compound; space group; method; result
Zr6RhPt; #139; r²SCAN; "unscreened free-carrier plasma energy ħω_p 4.18 eV; lowest principal unscreened plasma frequency 3.72 eV; lowest-energy plasmon 10.65 eV; quasi-static Q_LSPR (−ε1/ε2) at 633 nm 0.51; absorptance averaged over the solar spectrum in the opaque limit 35 %; daylight transmittance of a 10 nm film 23 %"
CaPtBi; Pnma; r²SCAN; "unscreened free-carrier plasma energy ħω_p 3.39 eV; lowest principal unscreened plasma frequency 2.81 eV; lowest-energy plasmon 12.02 eV; absorptance averaged over the solar spectrum in the opaque limit 51 %; daylight transmittance of a 10 nm film 28 %; hyperbolic bandwidth 0.00 eV"
Hf3Fe2Rh; #123; r²SCAN; "unscreened free-carrier plasma energy ħω_p 4.39 eV; lowest-energy plasmon 15.90 eV; absorptance averaged over the solar spectrum in the opaque limit 46 %; daylight transmittance of a 10 nm film 25 %; hyperbolic bandwidth 0.00 eV; average interband ε₂ between 800 and 2500 nm 27"
Mg3In; #139; r²SCAN; "unscreened free-carrier plasma energy ħω_p 8.02 eV; lowest principal unscreened plasma frequency 7.95 eV; lowest-energy plasmon 11.31 eV; quasi-static Q_LSPR (−ε1/ε2) at 633 nm 2.2; absorptance averaged over the solar spectrum in the opaque limit 14 %; daylight transmittance of a 10 nm film 19 %"